Calculated properties

| crystal | space group | functional | result |
|---|---|---|---|
| Ag4Zn2Al3 | C2/m | r²SCAN | mean Bader charge (Ag) -0.79 e; mean Bader charge (Zn) 0.03 e; mean Bader charge (Al) 1.04 e |
| MnTaTe2 | Cmce | r2SCAN+rVV10 | mean Bader charge (Mn) 0.39 e; mean Bader charge (Ta) 0.92 e; mean Bader charge (Te) -0.65 e |
| Ni2Al2Si | P-3m1 | r²SCAN | mean Bader charge (Ni) -1.91 e; mean Bader charge (Al) 1.90 e; mean Bader charge (Si) 0.02 e |
| Hf6MnPt2 | Amm2 | r²SCAN | mean Bader charge (Hf) 1.10 e; mean Bader charge (Mn) -1.97 e; mean Bader charge (Pt) -2.33 e |